## bare monoclinic-phase ZrO2 (-111) substrate, surface Zr atom (bonded to 6 O, and to F of the adsorbate; 0.8 Å below the adsorbate-free surface's top heavy atom; one of 2 alike) beside intact adsorbed ClF3, coverage 0.75 per nm²
PBEsol ΔSCF on r²SCAN+rVV10 geometries results
remark: its lab check passed, but had no case like this; its calibration, in a metal, may not carry over; at best metastable, as a reacted form is lower; less sure for a transition metal in a compound
core-level Zr 3d5/2 binding energy (from the vacuum level of the adsorbate-free surface, calibrated to one measured line): 186.39 eV